formula & symmetry & system & functional & WF [eV] \\
\hline
YNbSe4 & P2/m & sheet, 3 layers & r²SCAN & 5.93 \\
NbN & - & (10-10) film, about 10 Å thick, with Mo for the outermost Nb & r²SCAN & 3.76 \\